| formula | symmetry | system | functional | remark | principal ¹³C hyperfine coupling constant of smallest magnitude [MHz] | ¹³C hyperfine principal value A2 (intermediate in magnitude) [MHz] | ¹³C hyperfine tensor eigenvalue with the largest absolute value [MHz] | part of the ¹³C hyperfine constant a_iso due to core-electron spin polarization [MHz] |
|---|---|---|---|---|---|---|---|---|
| cubic carbon (C) | Fd-3m, cubic | C self-interstitial adjacent to substitutional As (C(i)–As(C)), charge 0, spin 1/2, about Cs symmetry, nucleus: C with 4 C at 1.45 to 1.59 Å, 2.27 Å from the atom with the most spin, mean of 2 alike | HSE | its atoms moved far from the named sites | 26.8 | 27.5 | 37.6 | -2.68 |